First-principles data

HSE06 ΔSCF on r2SCAN+rVV10 geometries predicts that a surface Zn atom (bonded to 3 O, and to O of the adsorbate; 0.1 Å above the adsorbate-free surface's top heavy atom) beside reacted acetic acid (split into C2H3O2 (on Zn) and H (on O)) on bare w-ZnO(10-10) (adsorbed at an areal density of 0.75/nm²) (remark: other products may be lower) has a Zn 2p3/2 relative binding energy (substrate line set to zero) of -0.02 eV.